First-principles data

We ran PET-OMat-S (machine-learned potential) on a neutral Te-on-Pt antisite in PtTe2 (P-3m1) (27-atom cell, Te-rich) (remark: doubtful: it includes the strain energy of another functional's geometry) and found that its defect formation enthalpy ΔHf is 1.23 eV.
When a neutral Ba interstitial (Ba_i) in Ba7Ga4As9 (No. 59) (40-atom cell, from the pure elements) is calculated with PET-OMAD-S (machine-learned potential), the defect formation enthalpy ΔHf is 0.75 eV.
We ran DFT (PBEsol) on a neutral vacant Mn site (VMn) in MnS (No. 166) (28-atom cell, S-rich) and found that its defect formation enthalpy ΔHf is -0.39 eV.
We ran DFT-LDA on neutral Pt on the Si site (PtSi) (site 4 of 4) in ZrPt3Si4 (No. 6) (32-atom cell, from the pure elements) (remark: doubtful: it includes the strain energy of another functional's geometry) and found that its defect formation enthalpy ΔHf is 0.16 eV.
We ran MACE-MPA-0+D3(BJ) (machine-learned potential) on a neutral vacant O site (VO) (site 1 of 4) in BaSrTi2O6 (No. 99) (30-atom cell, from the pure elements) and found that its defect formation enthalpy ΔHf is 5.23 eV.
We ran SevenNet-0+D3(BJ) (machine-learned potential) on a neutral vacant Al site (VAl) in LiAlSe2 (No. 166) (28-atom cell, from the pure elements) and found that its defect formation enthalpy ΔHf is 4.17 eV.
We ran revPBE on neutral S on the Se site (SSe) in a sheet of TiSSe (36-atom cell, from the pure elements) (remark: doubtful: it includes the strain energy of another functional's geometry) and found that its defect formation enthalpy ΔHf is -0.25 eV.
When a neutral vacant Hf site (VHf) (next to 1 S and 5 Se) in Hf3SSe5 (No. 8) (27-atom cell, from the pure elements) is calculated with PBE+D3(BJ), the defect formation enthalpy ΔHf is 7.13 eV.
We ran r2SCAN meta-GGA on a neutral Ge vacancy (site 4 of 9) in Ge3Si (P3m1) (36-atom cell, Ge-rich) (remark: doubtful: it includes the strain energy of another functional's geometry) and found that its defect formation enthalpy ΔHf is 3.15 eV.
We ran DFT-LDA on a neutral Na vacancy in NaSbO2 (C2/c) (32-atom cell, from the pure elements) (remark: doubtful: it includes the strain energy of another functional's geometry) and found that its defect formation enthalpy ΔHf is 3.47 eV.
We ran DFT (PBE) on a neutral Hf vacancy in LaAgHf2O6 (Pmn21) (40-atom cell, from the pure elements) (remark: doubtful) and found that its defect formation enthalpy ΔHf is 12.28 eV.
We ran DFT (PBE) on a neutral vacant N site (VN) (next to 2 In, 1 Sc and 3 Y) in Y2ScInN4 (No. 119) (32-atom cell, from the pure elements) and found that its defect formation enthalpy ΔHf is 1.88 eV.
We ran DFT (PBE) on a neutral H interstitial defect (H_i) in TiO2-II (No. 60) (24-atom cell, O-rich) and found that its defect formation enthalpy ΔHf is 0.59 eV.
We ran RPBE on a neutral K interstitial in KNaSb2O6 (R3) (30-atom cell, from the pure elements) (remark: doubtful: it includes the strain energy of another functional's geometry) and found that its defect formation enthalpy ΔHf is 0.44 eV.
When a neutral In vacancy in In2GaAlO6 (P-6m2) (30-atom cell, from the pure elements) is calculated with DFT (PBEsol), the defect formation enthalpy ΔHf is 8.97 eV.
We ran PET-OMAD-S (machine-learned potential) on a neutral H interstitial defect (H_i) in TiNb2CN2 (No. 164) (24-atom cell, from the pure elements) and found that its defect formation enthalpy ΔHf is 1.39 eV.
We ran PET-MAD-S 1.6 (machine-learned potential) on a neutral vacant Nb site (VNb) in TaNb2N3 (No. 187) (24-atom cell, from the pure elements) and found that its defect formation enthalpy ΔHf is 2.97 eV.
When a neutral Se vacancy (next to 3 Ta) in TaWS2Se2 (P3m1) (24-atom cell, from the pure elements) is calculated with PET-OMAD-S (machine-learned potential) (remark: doubtful: it includes the strain energy of another functional's geometry), the defect formation enthalpy ΔHf is 2.69 eV.
When neutral Li on the Ta site (LiTa) in ferroelectric LiTaO3 (40-atom cell, from the pure elements) is calculated with DFT (PBE) (remark: doubtful), the defect formation enthalpy ΔHf is 12.72 eV.
We ran PET-OMat-S (machine-learned potential) on a neutral Te-on-Sb antisite in SrHfSb2Te2 (P4mm) (24-atom cell, from the pure elements) and found that its defect formation enthalpy ΔHf is -0.19 eV.
We ran DFT (PBE) on a neutral vacant O site (VO) (site 3 of 4) in BaCaTi2O6 (No. 99) (30-atom cell, from the pure elements) and found that its defect formation enthalpy ΔHf is 5.30 eV.
When a neutral vacant Sc site (VSc) (site 2 of 2) in Y2Sc3AlN6 (No. 12) (36-atom cell, from the pure elements) is calculated with MACE-MPA-0+D3(BJ) (machine-learned potential), the defect formation enthalpy ΔHf is 8.14 eV.
When a neutral P vacancy (site 3 of 3) in TaNb3P4 (C2) (32-atom cell, from the pure elements) is calculated with DFT-LDA (remark: doubtful: it includes the strain energy of another functional's geometry), the defect formation enthalpy ΔHf is 4.90 eV.
We ran DFT (PBEsol) on a neutral Fe vacancy in FeNiB2 (P21/m) (32-atom cell, from the pure elements) and found that its defect formation enthalpy ΔHf is 2.31 eV.